DFT results

HSE06 gives Co2Pt6Cu5Ni3 (space group C2) (remark: doubtful: it includes the strain energy of another functional's geometry) a ΔH_mix relative to CoPt3Ni4 (Imm2) and CoPt3Cu4 (Imm2) of 13.26 meV per atom.